Calculated properties

Calculations on the (110) surface of TiRu5Si4 (P4/mmm) (8.3 Å film) with r²SCAN yield a density of states N(E) averaged over approximately E_F ± 0.2 eV of 0.391 states/eV per atom.
With r²SCAN, we obtain for CeCu2Si2 (I4/mmm) a density of states N(E) averaged over approximately E_F ± 0.2 eV of 1.041 states/eV per atom.
With DFT-LDA, we obtain for the (101) surface of LaRu2P2 (I4/mmm) (11.3 Å film) a density of states N(E) averaged over approximately E_F ± 0.2 eV of 0.717 states/eV per atom.
With HSEsol, we obtain for Ba3CuIn (C2/m) a density of states N(E) averaged over approximately E_F ± 0.2 eV of 0.823 states/eV per atom.
Calculations on the (11-20) surface of Hf2CBi (P63/mmc) (6.8 Å film) with r²SCAN (remark: doubtful) yield a density of states N(E) averaged over approximately E_F ± 0.2 eV of 0.509 states/eV per atom.
With HSE, we obtain for the (100) surface of HfCu2Si2 (I4/mmm) (5.5 Å film) (remark: doubtful) a density of states N(E) averaged over approximately E_F ± 0.2 eV of 0.178 states/eV per atom.
With DFT-LDA, we obtain for the Ti6CoCu5 (001) surface (C2/m) (6.3 Å film) a density of states N(E) averaged over approximately E_F ± 0.2 eV of 1.551 states/eV per atom, a spin polarization around the Fermi energy of 8.88 % and a largest single-site spin moment (m_max) of 0.432 μB.
With GGA-PBEsol, we obtain for the (10-10) surface of SrPtAl2 (R-3m) (9.9 Å film) a density of states N(E) averaged over approximately E_F ± 0.2 eV of 0.555 states/eV per atom.
With HSE, we obtain for the HfTi2AlN (110) surface (Cmcm) (11.9 Å film) a density of states N(E) averaged over approximately E_F ± 0.2 eV of 0.523 states/eV per atom.
Calculations on Ag2Te2S (C2/m) with r²SCAN yield a density of states N(E) averaged over approximately E_F ± 0.2 eV of 0.431 states/eV per atom, a VRH shear modulus G of 8.37 GPa, a VRH Young's modulus of 23.70 GPa, a Poisson's ratio (Hill) of 0.416, a longitudinal acoustic velocity (polycrystalline average) of 3.092 km/s and a S-wave velocity of the polycrystalline material of 1.171 km/s.
Calculations on the NaPoSe2 (101) surface (I41/amd) (16.0 Å film) with HSE (remark: doubtful) yield a density of states N(E) averaged over approximately E_F ± 0.2 eV of 0.261 states/eV per atom.
Calculations on the RuIrNi2Al4 (11-20) surface (R-3m) (8.3 Å film) with HSE yield a density of states N(E) averaged over approximately E_F ± 0.2 eV of 0.327 states/eV per atom.
With HSE12, we obtain for the SrRhCoAs2 (100) surface (I-4m2) (7.8 Å film) a density of states N(E) averaged over approximately E_F ± 0.2 eV of 0.306 states/eV per atom.
With GGA-PBEsol, we obtain for the Ti4Ru (11-20) surface (R-3m) (4.4 Å film) a density of states N(E) averaged over approximately E_F ± 0.2 eV of 1.663 states/eV per atom.
Calculations on the VAu3 (0001) surface (P63/mmc) (6.9 Å film) with GGA-PBEsol (remark: not the ground state) yield a density of states N(E) averaged over approximately E_F ± 0.2 eV of 1.230 states/eV per atom, a spin polarization around the Fermi energy of 67.32 % and a largest single-site spin moment (m_max) of 2.416 μB.
Calculations on the Ti4SnC2P (11-20) surface (P-6m2) (7.9 Å film) with r²SCAN+D3(BJ)-ATM yield a density of states N(E) averaged over approximately E_F ± 0.2 eV of 0.428 states/eV per atom.